Simulation summary

Formula, Space group, System, Method, Remark, Result
ZrRhAs, P31m, "neutral zirconium vacancy, 27-atom supercell", hybrid DFT (HSE06), "doubtful: the average over energy may be far from the value at the Fermi level itself, and can even change the other way", density of states within about 0.4 eV of the Fermi energy 0.385 states/eV per atom
Ca3AlO, Pm-3m, "zinc substituting for calcium, 1/24 substitution", DFT (PBEsol), -, density of states within about 0.4 eV of the Fermi energy 0.531 states/eV per atom
AgAl, P3m1, "gold substituting for silver (site 3 of 3), dopant: Au, 8.33%", MGGAC, -, density of states within about 0.4 eV of the Fermi energy 0.261 states/eV per atom
WTiC2, P31m, "tantalum substituting for titanium (3-fold site), 1/9 substitution", DFT (PBEsol), -, density of states within about 0.4 eV of the Fermi energy 0.468 states/eV per atom
Co3NiP4, Pm, -, r2SCAN+SOC, -, density of states within about 0.4 eV of the Fermi energy 0.513 states/eV per atom
HfZrTi2As2, Cmcm, -, hybrid DFT (HSE06), -, density of states within about 0.4 eV of the Fermi energy 0.409 states/eV per atom
Ti3CoSi2, Pnnm, -, DFT (PBEsol), -, density of states within about 0.4 eV of the Fermi energy 0.784 states/eV per atom; G_H 101.6 GPa; Young's modulus E in the Hill approximation 253.1 GPa; ν_VRH 0.245; polycrystalline longitudinal sound velocity 7.649 km/s; isotropic aggregate V_S 4.445 km/s
Ba3SrMg4, P4/mmm, "neutral Ba vacancy (14-fold site), 32-atom cell", hybrid DFT (HSE06), -, density of states within about 0.4 eV of the Fermi energy 0.886 states/eV per atom
6R-TaS2, R3m, -, rev-vdW-DF2, -, density of states within about 0.4 eV of the Fermi energy 0.514 states/eV per atom
Si11C, P3m1, "arsenic substituting for silicon (site 4 of 11), dopant: As, 9.09%", DFT (LDA), -, density of states within about 0.4 eV of the Fermi energy 0.274 states/eV per atom
Ti4InBiN2, P-6m2, "P substituting for N, 1 in 8", HISS, -, density of states within about 0.4 eV of the Fermi energy 0.430 states/eV per atom
HfCoSi, Pnma, "bismuth substituting for cobalt, 1/8 substitution", SOGGA11, -, density of states within about 0.4 eV of the Fermi energy 0.645 states/eV per atom
YNiP2, I-4m2, -, GAM, -, density of states within about 0.4 eV of the Fermi energy 0.313 states/eV per atom
HfPtGe, P31m, "Ir substituting for Pt, 1 in 9", rev-vdW-DF2, "doubtful: the cells may differ in a second way, such as a distortion that only some of them made, so their differences needn't come from the stated change", density of states within about 0.4 eV of the Fermi energy 0.366 states/eV per atom
Pt12InSn3, P4/mmm, "aluminum substituting for platinum (site 1 of 5), 1/24 substitution", DFT (r2SCAN), -, density of states within about 0.4 eV of the Fermi energy 0.267 states/eV per atom
BaPtZn, P63/mmc, -, hybrid DFT (HSE06), -, density of states within about 0.4 eV of the Fermi energy 0.352 states/eV per atom
LaYPdCu, F-43m, "Ni substituting for Cu, 1 in 8", optPBE-vdW, -, density of states within about 0.4 eV of the Fermi energy 0.805 states/eV per atom
Sr3Pt4Ge2, C2/m, "lanthanum substituting for strontium (12-fold site), 1/9 substitution", hybrid DFT (HSE06), -, density of states within about 0.4 eV of the Fermi energy 0.332 states/eV per atom
MgAgF4, P21/c, "neutral hydrogen at an interstitial site, 24-atom supercell", DFT (r2SCAN), -, density of states within about 0.4 eV of the Fermi energy 0.283 states/eV per atom
SrIn8, I4/mmm, -, DFT (PBEsol), -, density of states within about 0.4 eV of the Fermi energy 0.449 states/eV per atom
Rh4InSe8, I-4m2, "tellurium substituting for selenium (4-fold site), 1/16 substitution", HISS, -, density of states within about 0.4 eV of the Fermi energy 0.304 states/eV per atom
AgCu3, C2/m, -, DFT (r2SCAN), -, density of states within about 0.4 eV of the Fermi energy 0.279 states/eV per atom
WTi2VC4, P-1, "molybdenum substituting for tungsten, 1/4 substitution", DFT (r2SCAN), -, density of states within about 0.4 eV of the Fermi energy 0.366 states/eV per atom
Ti3Se4, P63/m, "rhenium substituting for titanium, 1/12 substitution", HSE12, -, density of states within about 0.4 eV of the Fermi energy 0.337 states/eV per atom
CaLa2SnN, P2/m, "Mn substituting for Sn, 1 in 6", DFT (r2SCAN), -, density of states within about 0.4 eV of the Fermi energy 0.432 states/eV per atom; spin polarization around the Fermi energy -15.05 %; total magnetic moment per cell 3.917 μ_B; largest on-site spin moment 4.828 μ_B
Ta3AlC2, P63/mmc, "Bi substituting for Al, 1 in 8", hybrid DFT (HSE06), -, density of states within about 0.4 eV of the Fermi energy 0.204 states/eV per atom
CaTiSb2, R3m, "silver substituting for calcium, 1/7 substitution", DFT (r2SCAN), -, density of states within about 0.4 eV of the Fermi energy 0.425 states/eV per atom
Mg2Ni3In, P63/mmc, "neutral nickel vacancy, 36-atom supercell", r2SCAN+rVV10, -, density of states within about 0.4 eV of the Fermi energy 0.660 states/eV per atom
TiTaV2O6, R3, -, DFT (PBEsol), -, density of states within about 0.4 eV of the Fermi energy 0.479 states/eV per atom; spin polarization around the Fermi energy 34.33 %; largest on-site spin moment 1.378 μ_B
Cr4SnSe8, F-43m, -, DFT (r2SCAN), -, density of states within about 0.4 eV of the Fermi energy 0.279 states/eV per atom; spin polarization around the Fermi energy 74.01 %; largest on-site spin moment 3.053 μ_B
PrBi2O4I, P4/mmm, -, DFT (r2SCAN), -, density of states within about 0.4 eV of the Fermi energy 0.332 states/eV per atom; spin polarization around the Fermi energy 96.21 %; largest on-site spin moment 1.813 μ_B
AuSn3Sb, P21/c, -, hybrid DFT (HSE06), -, density of states within about 0.4 eV of the Fermi energy 0.335 states/eV per atom